DFT-r2SCAN predicts that the (311) surface of La2NiGa6 (Fm-3m) (10.6 Å film) (remark: doubtful: the cell, or its vacuum, may be too small for this result) has a surface energy of 0.9 J m⁻².
DFT-PBEsol predicts that substitutional Hf on the Zr site in InPd6Zr (P4/mmm) (1 in every 4 substituted) (remark: doubtful: the average over energy may be far from the value at the Fermi level itself, and can even change the other way) has a D(E) averaged from about 0.4 eV below to about 0.4 eV above EF of 0.464 states/eV per atom.
DFT-HSE06 gives the (110) surface of Ga2Si2O7 (C2/m) (14.5 Å film) a mean nearest-neighbour distance of 1.676 angstrom, a slab thickness d between the centres of the outermost atoms of 13.84 angstrom and a shortest nearest-neighbor distance of 1.583 angstrom.
DFT-r2SCAN predicts that a neutral Br monovacancy (4-fold site) in a sheet of Y2OBr2 (cell size N_atoms = 20) has a geometric thickness (center to center of the outermost atoms) of 6.768 angstrom, a mean radial displacement of the defect's first coordination shell (positive outward) of 0.024 angstrom and a largest atomic shift in the host crystal of 0.122 angstrom.
TPSS gives Al3CrMg2S8 (R-3m) a largest on-site spin moment of 2.895 Bohr magnetons.
DFT-HSE06 predicts that substitutional Sb on the Sn site in Sn2Pb8S5Se5 (P-1) (1 in every 4 substituted) (remark: doubtful: it includes the strain energy of another functional's geometry) has an energy of substitution of 1.2 eV.
DFT-HSE06 gives substitutional In on the Sn site in SnHfMg4O8 (F-43m) (1 in every 4 substituted) (remark: doubtful: the run may have ended in a false, metastable or unconverged electronic or spin state) a calculated widest gap in the density of states around EF of 2.227 eV, a calculated energy of the lowest unoccupied state relative to the highest occupied state of 2.227 eV and a largest on-site spin moment of 0.171 Bohr magnetons.
DFT (LDA) gives the (10-10) surface of MgYAl (P-62m) (6.3 Å film) an electron work function of 3.2 eV.
DFT-r2SCAN predicts that substitutional Zn on the Pd site (13-fold site) in AlAu2Pd3 (Cmmm) (8.33% Zn doping) has a D(E) averaged from about 0.4 eV below to about 0.4 eV above EF of 0.280 states/eV per atom.
DFT-r2SCAN predicts that substitutional Zn on the Ge site (next to 4 Ni, 4 Pd and 1 Ti) in Ni2PdTiGe2 (P4mm) (1 in every 8 substituted) has a D(E) averaged from about 0.4 eV below to about 0.4 eV above EF of 0.683 states/eV per atom, a spin polarisation near the Fermi level of -8.49 %, a total spin magnetic moment of the cell of 5.875 Bohr magnetons and a largest on-site spin moment of 0.649 Bohr magnetons.
DFT-PBEsol predicts that a neutral Ti vacancy (next to 3 N) in Ti5Al2CN2 (R-3m) (40-atom cell) has a D(E) averaged from about 0.4 eV below to about 0.4 eV above EF of 0.438 states/eV per atom.
DFT-HSE06 predicts that Ag7Pd2 (P-62m) has a D(E) averaged from about 0.4 eV below to about 0.4 eV above EF of 0.230 states/eV per atom.
DFT-HSE06 predicts that RuTaSi (Pnma) (remark: doubtful: it includes the strain energy of another functional's geometry) has a ΔHf of -0.8 eV per atom.
HSEsol gives the (100) face of SnNiRhLaAs (P4/nmm) (slab thickness = 6.4 Å) a calculated bandgap of 0.0 eV.
DFT-PBEsol gives the (001) surface of CaCo4In6 (I-42m) (9.5 Å film) a net spin moment of 0.3 Bohr magnetons per atom.
DFT-r2SCAN predicts that substitutional Cu on the Zn site (site 2 of 2) in Zn3AgTi12 (P4/mmm) (1 in every 6 substituted) has a D(E) averaged from about 0.4 eV below to about 0.4 eV above EF of 1.261 states/eV per atom.
DFT-HSE06 gives substitutional Rb on the Na site in CdNa2Br4 (Cmmm) (1 in every 8 substituted) (remark: doubtful: it includes the strain energy of another functional's geometry) an energy of substitution of -0.1 eV.
DFT-PBEsol gives the (11-20) face of AlInAs2 (P3m1) (slab thickness = 4.1 Å) an electron affinity χ of 3.7 eV.
DFT-HSE06 gives the (100) face of Ir2Ti2Mg (P4/mbm) (slab thickness = 11.1 Å) a calculated bandgap of 0.0 eV.
DFT-PBEsol predicts that a neutral Si vacancy (site 3 of 3) in Sn2GeSi (Cm) (24-atom cell) has a D(E) averaged from about 0.4 eV below to about 0.4 eV above EF of 0.240 states/eV per atom.
DFT-HSE06 predicts that substitutional Mo on the Cr site in Rh3Cr (Pm-3m) (1 in every 8 substituted) has a D(E) averaged from about 0.4 eV below to about 0.4 eV above EF of 0.738 states/eV per atom, a spin polarisation near the Fermi level of 22.77 %, a total spin magnetic moment of the cell of 14.72 Bohr magnetons and a largest on-site spin moment of 3.332 Bohr magnetons.
MACE-MPA-0 (machine-learned potential) predicts that Au5Ni3Co2Fe2 (Cm) has a B0 of 154 GPa.
DFT-r2SCAN gives the (10-10) face of Cu2ScMg (P63/mmc) (slab thickness = 11.4 Å) a mean nearest-neighbour distance of 2.536 angstrom, a slab thickness d between the centres of the outermost atoms of 9.719 angstrom and a shortest nearest-neighbor distance of 2.356 angstrom.
DFT-PBEsol gives La2CuO4 (lanthanum cuprate) (Cmce) a ΔHf of -2.7 eV per atom.